{"formula": "rubidium potassium cadmium fluoride Rb2KCdF6", "sg": "P2_1/c", "xc": "HSE06", "calculated energy band gap [eV]": 0.43}
{"formula": "strontium magnesium tin nitride SrMg3SnN4", "sg": "Cm", "xc": "HSE06", "calculated energy band gap [eV]": 2.03}